ordered TiGe1.5Si0.5 (space group Pmma, No. 51) / GGA-PBEsol / formation energy -0.54 eV/atom
InSb2Te4 (space group R-3m, No. 166) / r2SCAN+rVV10 / surface energy of the lowest termination of the easiest face 0.17 J/m² / work function of the lowest termination of the easiest face 4.67 eV
Ca2Bi2O5 (space group P-1), P on Bi's site / the study of a defect (r2SCAN, against HSE06's band edges) / defect's formation energy in mid-gap, under the growth that favours it 1.34 eV
CsLa2I7 (space group Cmmm, No. 65) / r2SCAN+rVV10 / formation energy -1.70 eV/atom
Zr3Ni3C (110) surface (space group Fd-3m, No. 227), spin-restricted / r²SCAN / surface energy 2.16 J/m2
LuY3In4(AsO4)8 (space group I-42m, No. 121) / B3LYP / calculated band gap 4.52 eV
Cs3GeSe3 (space group C2/c, No. 15) / r2SCAN+rVV10 / formation energy -1.21 eV/atom
CaAg2Te2 (space group P-3m1, No. 164) / HSE / complexity factor of the holes in HSE06 0.9 / hole mass in HSE06, in the lightest direction 0.30 mₑ / hole mass in HSE06, in the heaviest direction 0.72 mₑ / least vertical distance from the holes' band to the next, near its edge, in HSE06 0.11 eV / assured complexity factor of the holes in HSE06 0.9 / assured density-of-states mass of the holes in HSE06 0.35 mₑ
MgP4O6Cl10 (space group P-1, No. 2) / r2SCAN+rVV10 / shear modulus 5 GPa / Young's modulus 12 GPa
ZrTaO4 (space group P21/c, No. 14) / HSE / largest atomic moment 0.35 μB / magnetisation 0.00 T / lead of parallel spins over the best other order -20 meV per magnetic atom
AgSb2Te3Cl (space group P21/m) / HSE / calculated least direct gap 0.83 eV / calculated band gap with spin-orbit coupling 0.38 eV
Sm4O4Se3 (space group Amm2) / r2SCAN+rVV10 / electron effective mass 0.24 m_e